Within hybrid DFT (HSE06), an N-vacancy–2H complex near the interface of a Si$_3$N$_4$ overlayer on the polar Al$_{0.25}$Ga$_{0.75}$N faces (a-Si$_3$N$_4$, 1.2 Å from interface 1 on metal-polar Al$_{0.25}$Ga$_{0.75}$N(0001)) (remark: one site in one model; the defect moves or rebonds away from this site; not checked against measurements) is found to have a binding energy (positive if bound) relative to 2 separate atoms of interstitial H 5.7 Å into the amorphous Si3N4 (Fermi level at the VBM of Al0.25Ga0.75N) of -2.43 eV and a binding energy (positive if bound) relative to 2 separate atoms of interstitial H 5.7 Å into the amorphous Si3N4 (Fermi level at the CBM of Al0.25Ga0.75N) of -1.93 eV.